{"compound": "SnGa3La4", "space_group": "#25", "method": "HSE12s", "DOS near EF (about ±0.4 eV) [states/eV per atom]": 0.765}
{"compound": "Hf2IrSi2", "space_group": "Immm", "system": "(100) surface, 7.5 Å film", "method": "LDA", "work function φ [eV]": 4.29}
{"compound": "TaHf3Sc4N8", "space_group": "#166", "system": "P substitutional on N (P_N) (next to 3 Hf and 3 Sc), 1 in every 16 substituted", "method": "r2SCAN", "lattice parameter along the a axis [angstrom]": 6.409, "cell parameter along the c axis [angstrom]": 15.77, "mean distance between the dopant and its 6 nearest neighbours [angstrom]": 2.393, "relative change in volume per atom [%]": 3.479}
{"compound": "YIrSi", "space_group": "Pnma", "system": "(010) surface, 4.2 Å film", "method": "r2SCAN+SOC", "remark": "doubtful: it includes the strain energy of another functional's geometry", "surface energy per unit area [J m-2]": 1.64}